Compound & Theory & Remark & Energy of the surface-bond-breaking configuration relative to the lowest-energy intact configuration [eV] \\
\hline
5-atom Co nucleus on low-cristobalite SiO$_2$(101) carrying 4.9 Si-H surface species per nm² & r²SCAN+rVV10 & this method missed its lab check; reactions weren't searched for, so a lower one may exist & -2.52 \\